Relaxed structures from a DFT study of the gas-phase abstraction Sc(MeCp)3 + CH3 → Sc(cyclo[C(CH2)CHCHCHCH])(MeCp)2 + CH4

They can include metastable forms and fragments. Learned potentials proposed many of the starting structures.

The reactants' complex (19 C, 24 H and 1 Sc atoms, doublet), relaxed in ωB97X-D3(BJ):
44
pbc="F F F"
Sc 0.3 0.321 -0.517
C 2.29 0.351 2.456
H 1.474 0.025 3.116
H 3.242 0.025 2.91
H 2.288 1.45 2.433
C 2.15 -0.231 1.079
C 2.723 0.295 -0.11
H 3.282 1.23 -0.183
C 2.487 -0.622 -1.167
H 2.809 -0.507 -2.202
C 1.732 -1.694 -0.649
H 1.389 -2.563 -1.209
C 1.513 -1.447 0.735
H 0.95 -2.084 1.418
C 0.621 3.793 -0.643
H -0.067 3.986 0.192
H 0.669 4.705 -1.261
H 1.626 3.624 -0.223
C 0.16 2.616 -1.459
C -1.157 2.089 -1.507
H -2.004 2.462 -0.932
C -1.172 1.001 -2.41
H -2.044 0.401 -2.675
C 0.139 0.84 -2.924
H 0.463 0.089 -3.646
C 0.953 1.845 -2.344
H 2.017 1.996 -2.532
C -2.813 -1.638 2.265
H -2.432 -0.649 2.565
H -2.659 -2.352 3.087
H -3.899 -1.526 2.102
C -2.152 -2.094 1.011
C -1.543 -3.355 0.772
H -1.44 -4.154 1.507
C -1.114 -3.382 -0.543
H -0.609 -4.21 -1.046
C -1.452 -2.094 -1.172
H -1.273 -1.843 -2.219
C -2.077 -1.317 -0.23
H -2.521 -0.331 -0.369
C -0.608 1.108 1.366
H -1.661 1.433 1.276
H -0.546 0.404 2.213
H -0.035 2.004 1.671
